Simulation summary

amorphous Zr63Si22N10Cu5
functional: r²SCAN
remark: a learned potential made the glass
density: 6.050 g/cm3
mean number of nearest neighbours: 11.3
average bond length d_avg: 2.977 Å
E_form: -0.665 eV per atom